Q: What does r2SCAN and r2SCAN+rVV10 give for the strontium tin sulfide Sr2SnS4 (Ama2) (remark: signs depend on the cell's orientation)?
A: The ions' part of the Pockels coefficient (r42) is 0.82 pm/V, the ions' part of the Pockels coefficient (r23) is 0.09 pm/V, the ions' part of the Pockels coefficient (r13) is -0.59 pm/V, the ions' part of the Pockels coefficient (r33) is 1.08 pm/V and the ions' part of the Pockels coefficient (r51) is -0.03 pm/V.

Task: estimate the r²SCAN result for GaCdAsS (R3m) (remark: signs depend on the cell's orientation).
Answer: ions' part of the Pockels coefficient (r33) -0.40 pm/V, ions' part of the Pockels coefficient (r22) 0.92 pm/V, ions' part of the Pockels coefficient (r51) 0.07 pm/V and ions' part of the Pockels coefficient (r13) 0.11 pm/V

Task: estimate the r²SCAN result for SrLaGaO4 (I4mm) (remark: signs depend on the cell's orientation).
Answer: ions' part of the Pockels coefficient (r33) -2.80 pm/V, ions' part of the Pockels coefficient (r51) 1.09 pm/V and ions' part of the Pockels coefficient (r13) 1.05 pm/V

Task: estimate the r²SCAN result for Zn2GeS4 (I-42m) (remark: signs depend on the cell's orientation).
Answer: ions' part of the Pockels coefficient (r41) -0.61 pm/V and ions' part of the Pockels coefficient (r63) -0.34 pm/V

Q: What does r²SCAN give for Ga2Ag2Se3S (C2) (remark: signs depend on the cell's orientation)?
A: The ions' part of the Pockels coefficient (r12) is 0.96 pm/V, the ions' part of the Pockels coefficient (r32) is -1.35 pm/V, the ions' part of the Pockels coefficient (r43) is -1.36 pm/V, the ions' part of the Pockels coefficient (r61) is 0.69 pm/V, the ions' part of the Pockels coefficient (r63) is -0.71 pm/V and the ions' part of the Pockels coefficient (r52) is -0.59 pm/V.

Q: What does r²SCAN give for half-Heusler SnPtZr (remark: signs depend on the cell's orientation)?
A: The ions' part of the Pockels coefficient (r41) is -0.71 pm/V.

Task: estimate the r2SCAN and r2SCAN+rVV10 result for the mercury cadmium telluride HgCd3Te4 (P-43m) (remark: signs depend on the cell's orientation).
Answer: ions' part of the Pockels coefficient (r41) -2.15 pm/V

Task: estimate the r²SCAN result for the magnesium zinc molybdenum nitride Mg2ZnMoN4 (I-42m) (remark: signs depend on the cell's orientation).
Answer: ions' part of the Pockels coefficient (r41) 0.35 pm/V and ions' part of the Pockels coefficient (r63) -0.03 pm/V

Task: estimate the r²SCAN result for cobaltite (CoAsS) (remark: signs depend on the cell's orientation).
Answer: ions' part of the Pockels coefficient (r33) 0.44 pm/V, ions' part of the Pockels coefficient (r23) -0.02 pm/V, ions' part of the Pockels coefficient (r42) -0.04 pm/V, ions' part of the Pockels coefficient (r13) 0.02 pm/V and ions' part of the Pockels coefficient (r51) 0.00 pm/V

Task: estimate the r²SCAN result for Bi3O7As (R3m) (remark: signs depend on the cell's orientation).
Answer: ions' part of the Pockels coefficient (r33) 9.96 pm/V, ions' part of the Pockels coefficient (r51) 5.55 pm/V, ions' part of the Pockels coefficient (r13) 4.98 pm/V and ions' part of the Pockels coefficient (r22) 0.24 pm/V

Task: estimate the r²SCAN result for Zn4B6O12S (I-43m) (remark: signs depend on the cell's orientation).
Answer: ions' part of the Pockels coefficient (r41) 0.74 pm/V

Task: estimate the r²SCAN result for CdCu2SiS4 (I-42m) (remark: signs depend on the cell's orientation).
Answer: ions' part of the Pockels coefficient (r41) 0.99 pm/V and ions' part of the Pockels coefficient (r63) 0.56 pm/V

Task: estimate the r2SCAN and r2SCAN+rVV10 result for 3R-WS2 (R3m) (remark: signs depend on the cell's orientation).
Answer: ions' part of the Pockels coefficient (r33) 0.05 pm/V, ions' part of the Pockels coefficient (r22) 0.05 pm/V, ions' part of the Pockels coefficient (r51) 0.00 pm/V and ions' part of the Pockels coefficient (r13) 0.00 pm/V

Q: What does r²SCAN give for CsGeB3O7 (Pna2_1) (remark: signs depend on the cell's orientation)?
A: The ions' part of the Pockels coefficient (r33) is -0.84 pm/V, the ions' part of the Pockels coefficient (r23) is 0.75 pm/V, the ions' part of the Pockels coefficient (r51) is 0.72 pm/V, the ions' part of the Pockels coefficient (r42) is 0.40 pm/V and the ions' part of the Pockels coefficient (r13) is 0.38 pm/V.

Q: What does r²SCAN give for the dysprosium gallium oxide Dy3GaO6 (Cmc2_1) (remark: signs depend on the cell's orientation)?
A: The ions' part of the Pockels coefficient (r33) is 1.47 pm/V, the ions' part of the Pockels coefficient (r23) is -0.80 pm/V, the ions' part of the Pockels coefficient (r51) is -0.67 pm/V, the ions' part of the Pockels coefficient (r13) is -0.47 pm/V and the ions' part of the Pockels coefficient (r42) is -0.44 pm/V.

Task: estimate the r²SCAN result for the mercury cadmium zinc sulfide Hg2CdZnS4 (I-42m) (remark: signs depend on the cell's orientation).
Answer: ions' part of the Pockels coefficient (r41) 6.83 pm/V and ions' part of the Pockels coefficient (r63) 2.70 pm/V

Task: estimate the r2SCAN and r2SCAN+rVV10 result for MgCaBaAsP (Cmc2_1) (remark: signs depend on the cell's orientation).
Answer: ions' part of the Pockels coefficient (r33) 1.91 pm/V, ions' part of the Pockels coefficient (r13) -1.47 pm/V, ions' part of the Pockels coefficient (r42) -1.11 pm/V, ions' part of the Pockels coefficient (r23) -0.92 pm/V and ions' part of the Pockels coefficient (r51) -0.46 pm/V

Q: What does r²SCAN give for the niobium nitride NbN (I4_1md) (remark: signs depend on the cell's orientation)?
A: The ions' part of the Pockels coefficient (r51) is -0.09 pm/V, the ions' part of the Pockels coefficient (r13) is -0.13 pm/V and the ions' part of the Pockels coefficient (r33) is -0.29 pm/V.

Task: estimate the r²SCAN result for Na3Ca3AlP4 (P63mc) (remark: signs depend on the cell's orientation).
Answer: ions' part of the Pockels coefficient (r33) -0.43 pm/V, ions' part of the Pockels coefficient (r13) 1.02 pm/V and ions' part of the Pockels coefficient (r51) 0.84 pm/V

Q: What does r²SCAN give for the strontium yttrium aluminum sulfide Sr2YAlS5 (Cmc2_1) (remark: signs depend on the cell's orientation)?
A: The ions' part of the Pockels coefficient (r23) is -0.76 pm/V, the ions' part of the Pockels coefficient (r42) is -0.63 pm/V, the ions' part of the Pockels coefficient (r33) is -0.51 pm/V, the ions' part of the Pockels coefficient (r51) is 0.02 pm/V and the ions' part of the Pockels coefficient (r13) is 0.00 pm/V.

Q: What does r²SCAN give for Mg2AsO4F (Cc) (remark: signs depend on the cell's orientation)?
A: The ions' part of the Pockels coefficient (r11) is -0.42 pm/V, the ions' part of the Pockels coefficient (r33) is -0.25 pm/V, the ions' part of the Pockels coefficient (r23) is -0.26 pm/V, the ions' part of the Pockels coefficient (r21) is -0.16 pm/V, the ions' part of the Pockels coefficient (r13) is -0.28 pm/V and the ions' part of the Pockels coefficient (r31) is -0.18 pm/V.

Task: estimate the r²SCAN result for betaII-ZnLi2SiO4 (remark: signs depend on the cell's orientation).
Answer: ions' part of the Pockels coefficient (r33) -0.96 pm/V, ions' part of the Pockels coefficient (r23) 0.67 pm/V, ions' part of the Pockels coefficient (r13) 0.67 pm/V, ions' part of the Pockels coefficient (r42) 0.37 pm/V and ions' part of the Pockels coefficient (r51) 0.29 pm/V

Q: What does r²SCAN give for tetragonal SiS2 (I-42d) (remark: signs depend on the cell's orientation)?
A: The ions' part of the Pockels coefficient (r41) is -0.55 pm/V and the ions' part of the Pockels coefficient (r63) is -0.44 pm/V.

Task: estimate the r²SCAN result for TaSeO5 (P1) (remark: signs depend on the cell's orientation).
Answer: ions' part of the Pockels coefficient (r22) 3.00 pm/V, ions' part of the Pockels coefficient (r53) -1.92 pm/V, ions' part of the Pockels coefficient (r51) 1.92 pm/V, ions' part of the Pockels coefficient (r11) -1.53 pm/V, ions' part of the Pockels coefficient (r62) -1.47 pm/V and ions' part of the Pockels coefficient (r43) 1.43 pm/V